Computed values

PBEsol on HSE06 geometries gives the beryllium–magnesium complex (Be_{C}–Mg_{C}) in diamond (carbon) (charge +1, spin 1/2, about Cs symmetry, nucleus: C with 3 C at 1.48 to 1.52 Å and 1 Mg at 2.02 Å, with the most spin, mean of 2 alike) an isotropic ¹³C hyperfine coupling a of 49.6 MHz, an axial ¹³C hyperfine coupling b (A∥ = a + 2b) of 34.7 MHz and a net spin on the atom (in its Voronoi cell) of 0.297 electrons.

DFT-HSE06 predicts that the beryllium–phosphorus complex (Be_{Si}–P_{C}) in 4H-silicon carbide (P6_3mc, hexagonal) (4H polytype, charge 0, spin 1/2, on the hexagonal site of Si and the quasi-cubic site of C, about C1 symmetry, nucleus: C with 1 Be at 1.85 Å and 3 Si at 1.86 to 1.88 Å, 2.91 Å from the atom with the most spin) has an isotropic ¹³C hyperfine coupling a of 36.6 MHz, an axial ¹³C hyperfine coupling b (A∥ = a + 2b) of 18.5 MHz, a net spin on the atom (in its Voronoi cell) of 0.183 electrons, a net s spin on the atom (in its PAW sphere) of 0.008 electrons and a net p spin on the atom (in its PAW sphere) of 0.104 electrons.